Computed values

Within rev-vdW-DF2, an ordered monolayer of the phosphonic acid C10H6F17O3P (R-PO(OH)2 → RPO3* + H2, R = 1H,1H,2H,2H-perfluorodecyl) on bare Cu(100) substrate (3.16 molecules/nm², 1 per cell) (remark: this kind of calculation missed its lab check) is found to have a monolayer thickness (from the uncoated surface's top atom to the molecules', not counting H) of 13.5 Å.
Within rev-vdW-DF2, an ordered monolayer of the silanetriol C11H26O4Si (O-H* + R-Si(OH)3 → O-Si(OH)2R* + H2O, R = 11-hydroxyundecyl) on OH-covered (0001) face of α-Al₂O₃ bearing 15.3 bridging OH groups per square nanometre (3.41 molecules/nm², 2 per cell) (remark: this kind of calculation missed its lab check; the silanes aren't cross-linked) is found to have a monolayer thickness (from the uncoated surface's top atom to the molecules', not counting H) of 12.4 Å.
Within rev-vdW-DF2, an ordered monolayer of the phosphonic acid C11H25O4P (R-PO(OH)2 → RPO3H* + ½ H2, R = 11-hydroxyundecyl) on bare W(110) substrate (3.54 molecules/nm², 1 per cell) (remark: this kind of calculation missed its lab check) is found to have a monolayer thickness (from the uncoated surface's top atom to the molecules', not counting H) of 12.6 Å.